When the reaction H2O* → OH* + H* on Ir(111) precovered with 2.5 Me-amd per nm² (1.61 nm² cell, Me-amd: N,N'-dimethylacetamidinate) is calculated with harmonic transition-state theory on rev-vdW-DF2 (remark: this method missed its lab check on clean surfaces' barriers), the log10 k_fwd (s⁻¹) at 200 °C is 4.0, the log10 k_fwd (s⁻¹) at 300 °C is 5.3, the log10 k_fwd (s⁻¹) at 400 °C is 6.1, the common logarithm of the rate constant of the back reaction in s⁻¹ per site, at 300 °C and unit coverages is 8.1 and the common logarithm of the reaction probability per surface collision from the gas phase at 300 °C, layer blocking not included is -4.3.
We ran harmonic transition-state theory on RPBE//rev-vdW-DF2 on Ru(C₂H₅)Cl₃(a) → RuCl₃(a) + C₂H₅(a), RuAl(110), Al/Ru termination (remark: further bonds break past the saddle) and found that its log10 k_fwd (s⁻¹) at 200 °C is 6.3, its log10 k_fwd (s⁻¹) at 300 °C is 7.4, its log10 k_fwd (s⁻¹) at 400 °C is 8.2 and its common logarithm of the rate constant of the back reaction in s⁻¹ per site, at 300 °C and unit coverages is 11.4.
When the reaction Ta(CH3O)5(NH)* → Ta(CH3O)5* + NH* on N-terminated ε-TaN(10-11) is calculated with harmonic transition-state theory on RPBE//rev-vdW-DF2 (remark: a much lower path may exist), the log10 k_fwd (s⁻¹) at 200 °C is -4.8, the log10 k_fwd (s⁻¹) at 300 °C is -1.5, the log10 k_fwd (s⁻¹) at 400 °C is 0.8 and the common logarithm of the rate constant of the back reaction in s⁻¹ per site, at 300 °C and unit coverages is -12.4.
We ran harmonic transition-state theory on RPBE//rev-vdW-DF2 on the dissociation of adsorbed CH₃CH(CH₃)O into adsorbed CH₃CHCH₃ and O on the Si/Ti-terminated Ti₅Si₃(0001) surface (remark: the program warned about an electronic state) and found that its log10 k_fwd (s⁻¹) at 200 °C is 8.3, its log10 k_fwd (s⁻¹) at 300 °C is 9.4 and its log10 k_fwd (s⁻¹) at 400 °C is 10.1.